## tetragonal PrOCl (001)/tetragonal Bi2O2Se (103) heterostructure
r2SCAN+rVV10 with HSE06 band edges results
remark: 4f levels left out
valence band step from the substrate to the film: -2.03 eV

## orthorhombic RuP2 (101)/cubic InAs (100) heterostructure
r2SCAN+rVV10 with HSE06 band edges results
valence band step from the substrate to the film: -0.09 eV
conduction band step from the substrate to the film: 0.67 eV

## cubic PbS (100)/tetragonal Ag2BaGeS4 (001) heterostructure
r2SCAN+rVV10 with HSE06 band edges results
valence band step from the substrate to the film: 0.50 eV

## cubic InAs (110)/rhombohedral RbDyS2 (10-14) heterostructure
r2SCAN+rVV10 with HSE06 band edges results
remark: 4f levels left out
valence band step from the substrate to the film: 1.22 eV
conduction band step from the substrate to the film: -1.63 eV

## rhombohedral ZrCl2 (0001)/cubic GaAs (100) heterostructure
r2SCAN+rVV10 with HSE06 band edges results
valence band step from the substrate to the film: 0.35 eV
conduction band step from the substrate to the film: 0.41 eV

## vacancy-ordered double perovskite Cs2ZrCl6 (111)/rhombohedral RbPrSe2 (0001) heterostructure
r2SCAN+rVV10 with HSE06 band edges results
remark: 4f levels left out
valence band step from the substrate to the film: -3.88 eV
conduction band step from the substrate to the film: -1.47 eV

## tetragonal AgInSe2 (101)/antifluorite Mg2Si (110) heterostructure
r2SCAN+rVV10 with HSE06 band edges results
valence band step from the substrate to the film: -0.97 eV
conduction band step from the substrate to the film: -0.63 eV

## Fd-3m MgAl2O4(110) on F-43m GaAs(110)
r2SCAN+rVV10 with HSE06 band edges results
valence band step from the substrate to the film: -4.05 eV
conduction band step from the substrate to the film: 1.91 eV

## orthorhombic Bi2SiO5 (100)/cubic GaAs (110) heterostructure
r2SCAN+rVV10 with HSE06 band edges results
valence band step from the substrate to the film: -2.40 eV

## cubic NaCl (100)/cubic Ge (100) heterostructure
r2SCAN+rVV10 with HSE06 band edges results
valence band step from the substrate to the film: -4.45 eV
conduction band step from the substrate to the film: 1.57 eV

## rock-salt TmN (100)/orthorhombic AlGaN2 (100) [wurtzite (11-20)] heterostructure
r2SCAN+rVV10 with HSE06 band edges results
remark: 4f levels left out
valence band step from the substrate to the film: 1.85 eV
conduction band step from the substrate to the film: -1.60 eV

## R-3m KHoS2(10-14) on I-42d CuAlTe2(110)
r2SCAN+rVV10 with HSE06 band edges results
remark: 4f levels left out
valence band step from the substrate to the film: -1.93 eV
conduction band step from the substrate to the film: -0.86 eV

## P-4m2 AlGaAs2(100) [zincblende (110)] on F-43m CuBr(110)
r2SCAN+rVV10 with dielectric-dependent hybrid r2SCAN band edges results
remark: not checked against measurements
valence band step from the substrate to the film: 0.90 eV
conduction band step from the substrate to the film: 0.08 eV

## hexagonal ZnO (10-10)/tetragonal CdGeAs2 (100) heterostructure
r2SCAN+rVV10 with HSE06 band edges results
valence band step from the substrate to the film: -2.12 eV
conduction band step from the substrate to the film: -0.06 eV

## P-421m BaS3(101) on Cmc21 Cs2S3(110)
r2SCAN+rVV10 with HSE06 band edges results
valence band step from the substrate to the film: -1.04 eV
conduction band step from the substrate to the film: -1.01 eV

## tetragonal ZnSiAs2 (110)/tetragonal AlInP2 (100) [zincblende (110)] heterostructure, lattice match 2
HSE06 results
remark: not checked against measurements
valence band step from the substrate to the film: 0.51 eV
conduction band step from the substrate to the film: 0.02 eV

## tetragonal Cu2ZnGeS4 (001)/orthorhombic MoO3 (100) heterostructure
r2SCAN+rVV10 with HSE06 band edges results
valence band step from the substrate to the film: 2.47 eV
conduction band step from the substrate to the film: 0.93 eV

## F-43m CuI(100) on P-4m2 InGaAs2(001) [zincblende (100)], fit 4
r2SCAN+rVV10 results
remark: not checked against measurements
valence band step from the substrate to the film: 0.64 eV
conduction band step from the substrate to the film: 1.94 eV

## I4/mmm BaO2(001) on Ima2 Ca2Ga2O5(110)
r2SCAN+rVV10 with HSE06 band edges results
valence band step from the substrate to the film: -0.19 eV
conduction band step from the substrate to the film: -0.34 eV

## P-4m2 AlInP2(112) [zincblende (110)] on R-3m SrCN2(01-12)
r2SCAN+rVV10 with HSE06 band edges results
valence band step from the substrate to the film: 2.13 eV
conduction band step from the substrate to the film: -0.09 eV

## cubic Ca3SnO (110)/cubic ZnS (110) heterostructure
r2SCAN+rVV10 with HSE06 band edges results
valence band step from the substrate to the film: 2.46 eV
conduction band step from the substrate to the film: -0.70 eV

## cubic GaP (110)/tetragonal Ga2AsP (100) [zincblende (110)] heterostructure, lattice match 3
r2SCAN+rVV10 with dielectric-dependent hybrid r2SCAN band edges results
remark: this method missed its lab check
valence band step from the substrate to the film: -0.33 eV
conduction band step from the substrate to the film: 0.13 eV

## I-42d ZnGeP2(110) on I-42d ZnGeAs2(110)
r2SCAN+rVV10 with HSE06 band edges results
remark: not checked against measurements
valence band step from the substrate to the film: -0.51 eV
conduction band step from the substrate to the film: 0.33 eV

## cubic ScF3 (100)/cubic CoO (100) heterostructure
r2SCAN+rVV10 with HSE06 band edges results
valence band step from the substrate to the film: -6.02 eV
conduction band step from the substrate to the film: -0.84 eV